compound & symmetry & system & method & remark & result \\
\hline
galena (PbS) & Fm-3m & Nb substituting for Pb, 1 in 16 & r2SCAN0 & - & cell spin magnetic moment 3 μB; max. atomic spin moment m$_{s}$ 2.122 μB \\
lithium hexafluoroplatinate(IV) & P4$_{2}$/mnm & (1 0 0) surface plane, 4.6 Å film & HISS & - & calculated VBM–CBM gap 3.20 eV \\
Be2Zn3Se5 & R3m & (11-20) surface, 5.8 Å film & sX-LDA & - & IP 6.60 eV \\
Pd$_{4}$Au(0 0 1) slab & Immm & 13.9 Å film & DFT (r2SCAN) & - & average nearest-neighbor distance ⟨d$_{NN}$⟩ 2.727 Å; distance between the top and bottom atomic planes of the slab 12.47 Å; minimum nearest-neighbour distance 2.705 Å \\
Au$_{8}$Sb & - & (110) slab, about 13 Å thick, with Cu for the outermost Au & HISS & - & calculated VBM–CBM gap 0.00 eV \\
beta′-Mg$_{9}$Si$_{5}$ & - & - & optPBE-vdW & doubtful: it includes the strain energy of another functional's geometry & ΔE$_{f}$ -0.14 eV per atom \\
Cd$_{4}$Al$_{3}$GaAs$_{4}$S$_{4}$ & R3m & - & DFT (PBEsol) & - & C$_{44}$ 24.18 GPa; maximum phonon frequency at Γ (simulation cell) 405.3 cm^-1; excess enthalpy over a mechanical mixture of R3m CdGaAsS and R3m CdAlAsS 0.723 meV atom⁻¹; VRH Poisson's ratio 0.312; isotropic aggregate V$_{P}$ 4.787 km/s; transverse sound velocity v$_{t}$ of the polycrystalline aggregate 2.504 km/s \\
NiGa5 & I4/mcm & Mn substituting for Ni, 1 in 4 & r2SCAN+rVV10 & doubtful & density of states N(E) averaged over approximately E$_{F}$ ± 0.4 eV 0.365 states/eV per atom \\
La$_{3}$NOS$_{2}$(1 0 0) slab & C2/m & 7.8 Å film & DFT (PBEsol) & - & electron affinity χ 2.36 eV \\
Cu$_{2}$ZnI$_{4}$ & P$\bar{4}$2m & neutral Cu$_{Zn}$, 28-atom cell, from the pure elements & hybrid DFT (HSE06) & doubtful: it includes the strain energy of another functional's geometry & ΔE$_{f}$ 1.68 eV \\
HfSnPtS$_{6}$ & - & Sb$_{Pt}$ in a sheet, 1 in 4 & DFT (PBEsol) & doubtful & cell spin magnetic moment 0.500 μB; max. atomic spin moment m$_{s}$ 0.070 μB \\
tetragonal UCs2I2Br4 & I4/mmm, no. 139 & - & PET-OMat-S (machine-learned potential) & - & atomic volume 45.2 A^3/atom \\